Calculated properties

## β-Si3N4 (P63/m), Fe on Si's site, charge +1, spin 5/2, about Cs symmetry, nucleus: Fe with 4 N at 1.84 to 2.00 Å, part of the defect and with the most spin
r2SCAN on HSE06 geometries results
remark: a state with opposed spins is lower; not HSE06's ground state
∫(ρ↑ − ρ↓) dV over the atom's Voronoi cell: 3.544 electrons

## InGaZnO4 in the amorphous phase, O atom (bonded to 1 In, 1 Ga and 2 Zn; 3.36 Å from the defect) at an O vacancy (charge 0; the missing O was bonded to 2 Ga and 1 Zn; nearest metals Ga at 2.3 Å, Zn at 2.7 Å, Ga at 3.1 Å, Ga at 3.2 Å and Zn at 3.5 Å)
LAK on r2SCAN geometries results
remark: such values missed their lab check; a learned potential made the glass; includes a lasting rearrangement of the glass
¹⁷O C_Q: -1.79 MHz

## electron-impact dissociative attachment of TaOCl gas forming TaO and Cl⁻
B2GP-PLYP-D3(BJ)//ωB97X-D3(BJ) results
remark: not checked against measurements; a ground state's spin is unsure; lacks the spin-orbit correction
thermodynamic energy threshold E_thr at 0 K: 0.94 eV

## gas-phase ligand exchange SiH3N(CH3)2 + AlH(CH3)2 → SiH4 + Al(N(CH3)2)(CH3)2
ωB97X-D3(BJ) results
S(TS) − S(separated reactants) at 298 K and 1 bar on the singlet spin surface: -200.7 J/(mol K)
zero-point energy correction to the activation enthalpy from separated reactants (singlet pathway): 12.2 kJ/mol